niobium tungsten chromium carbide (Nb2WCrC2) (P4mm), (110) slab, 4.4 Å slab | PET-OMat-S (machine-learned potential) | surface energy per unit area: 2.07 J/m^2